Computed values

formula & case & theory & calculated largest energy gap near the Fermi level [eV] & calculated energy gap between occupied and unoccupied states [eV] & experiment \\
\hline
rhombohedral InSe & Pd dopant on an In site (site 2 of 2), 1/14 substitution & BEEF-vdW & 0.242 & 0.000 & undoped InSe (rhombohedral, R3m): band gap 1.32 eV (indirect) \\